Computed values

compound & space group & case & functional & result \\
\hline
WSeTe & - & 2D sheet, biaxial strain ε$_∥$ = +0.8% & PBE & computed E$_g$ 1.26 eV \\
gold silver bromide AuAg$_2$Br$_3$ & Cmcm, orthorhombic & - & PBEsol & ρ$_{calc}$ 7.632 g/cm3; average nearest-neighbor distance ⟨d$_{NN}$⟩ 2.685 Å; lattice constant a 4.339 Å; cell parameter along the b axis 22.19 Å; lattice parameter c 5.897 Å; mean first-shell distance ⟨R⟩ for the Br site 2.773 Å \\